Computed values

We ran HSE06 on r2SCAN geometries on a Zn atom (bonded to 4 O at 1.93 to 2.03 Å) (the higher in coupling of 2 such) in amorphous InGaZnO4 of low density (5.24 g/cm³) (defect-free, quenched sample 5) (remark: such values missed their lab check; a learned potential made the glass) and found that its quadrupole coupling C_Q of ⁶⁷Zn is 29.5 MHz.